* monoclinic MnRh₂SeO₈ (P2/m, monoclinic): r²SCAN total magnetic moment per atom 0.25 μB/atom